Calculated properties

At the PBEsol on rescaled r2SCAN geometries level, a free-standing 0.64 nm thick (110) film of IrAl (space group Pm-3m) (3 atomic layers, with 7.9 N atoms/nm² adsorbed in an ordered layer on the top face) shows a DOS(EF) normalised by the number of atoms in the conductor of 0.718 states/(eV atom).
According to rev-vdW-DF2, Rh4 cluster adsorbed on clean alpha-MoO3(010) (lowest-energy isomer identified, without surface reaction) (remark: the same calculation in r2SCAN+rVV10 missed its lab check; may include a change of the surface itself; an atom lies within the surface) has an energy required to detach a single atom from the cluster onto the bare surface as an isolated adatom of 0.68 eV.
According to a collision-limit estimate on PBE0-D3(BJ), the gas-phase reaction Mg(acac)2 → Mg(acac) + acac (acac: acetylacetonato) (remark: not checked against measurements) has a log10 of the upper-bound first-order rate constant (s⁻¹) in the high-pressure limit at 200 °C of -35.1, a log10 of the upper-bound first-order rate constant (s⁻¹) in the high-pressure limit at 300 °C of -25.3 and a log10 of the upper-bound first-order rate constant (s⁻¹) in the high-pressure limit at 400 °C of -18.4.
At the transition-state theory on CCSD(T)//PBE0-D3(BJ) level, the gas-phase reaction Ta(nPr)F4 → TaHF4 + propene (remark: not checked against measurements; the saddle lies below the separated products) shows a log10[k∞(200 °C)/s⁻¹] of -1.7, a log10[k∞(300 °C)/s⁻¹] of 0.8 and a log10[k∞(400 °C)/s⁻¹] of 2.6.